Simulation summary

## gas-phase electron-impact dissociative ionization IrH(CO)3 + e⁻ → CO⁺ + IrH(CO)2 + 2e⁻
PBE0-D3(BJ)//ωB97X-D3(BJ) results
remark: not checked against measurements
reaction threshold energy from thermochemistry at 0 K: 16.09 eV